DFT results

the gas-phase dissociation AgCl(C2H4) → Ag(C2H4) + Cl / PBE0-D3(BJ)//ωB97X-D3(BJ) (remark: not checked against measurements) / bond dissociation energy at 0 K: 4.17 eV
gas-phase dissociation SiH2(NMe2)2 → SiH(NMe2)2 + H / B2GP-PLYP-D3(BJ)//ωB97X-D3(BJ) (remark: not checked against measurements) / bond dissociation energy at 0 K: 3.84 eV
scission of the bond to H in gaseous CF3CH=CHCF3 yielding CF3CHCCF3, parent molecule: (E)-1,1,1,4,4,4-hexafluoro-2-butene / ωB97M-V//ωB97X-D3(BJ) (remark: not checked against measurements) / bond dissociation energy at 0 K: 4.93 eV
the gas-phase dissociation RuI2 → RuI + I / CCSD(T)//ωB97X-D3(BJ) (remark: not checked against measurements; includes a large, rough spin-orbit shift) / bond dissociation energy at 0 K: 2.74 eV
the gas-phase dissociation V(OMe)3 → V(OMe)2 + OCH3 / ωB97M-V//ωB97X-D3(BJ) (remark: not checked against measurements) / bond dissociation energy at 0 K: 3.33 eV
GeH2Cl → GeHCl + H (gas phase) / CCSD(T)//ωB97X-D3(BJ) (remark: not checked against measurements) / bond dissociation energy at 0 K: 1.91 eV
gas-phase dissociation α-terpinene → C7H9 (SMILES CC1=CC=[C]CC1) + iPr, parent molecule: 1-isopropyl-4-methyl-1,3-cyclohexadiene / r2SCAN-D4//ωB97X-D3(BJ) (remark: not checked against measurements) / bond dissociation energy at 0 K: 3.82 eV
gas-phase dissociation Ru(NMe2)3 → Ru(NMe2)2 + NMe2 / ωB97M-V//ωB97X-D3(BJ) (remark: not checked against measurements) / bond dissociation energy at 0 K: 2.96 eV
the gas-phase dissociation GaH2(OSiMe3) → GaH2 + OSiMe3 / ωB97M-V//ωB97X-D3(BJ) (remark: not checked against measurements) / bond dissociation energy at 0 K: 4.72 eV
gas-phase dissociation Cu(vtms) → Cu + SiMe3(vinyl), vtms: vinyltrimethylsilane / CCSD(T)//ωB97X-D3(BJ) (remark: not checked against measurements) / bond dissociation energy at 0 K: 0.54 eV
gas-phase dissociation SiH2(NCMe) → SiH(NCMe) + H, NCMe: acetonitrile / r2SCAN-D4//ωB97X-D3(BJ) (remark: not checked against measurements) / bond dissociation energy at 0 K: 2.91 eV
gas-phase dissociation SiMe(SH) → Si(SH) + CH3 / r2SCAN-D4//ωB97X-D3(BJ) (remark: not checked against measurements) / bond dissociation energy at 0 K: 2.82 eV
TiCl4(NH3) → TiCl3(NH3) + Cl (gas phase) / r2SCAN-D4//ωB97X-D3(BJ) (remark: not checked against measurements) / bond dissociation energy at 0 K: 3.64 eV
the gas-phase dissociation FeOF → FeF + O / PBE0-D3(BJ)//ωB97X-D3(BJ) (remark: not checked against measurements; a ground state's spin is unsure) / bond dissociation energy at 0 K: 4.27 eV
vapor-phase BCl2(NSi2H6) splitting into neutral BCl2 and NSi2H6 fragments / B2GP-PLYP-D3(BJ)//ωB97X-D3(BJ) (remark: not checked against measurements) / bond dissociation energy at 0 K: 5.86 eV
CrI2 → CrI + I (gas phase) / r2SCAN-D4//ωB97X-D3(BJ) (remark: not checked against measurements) / bond dissociation energy at 0 K: 2.54 eV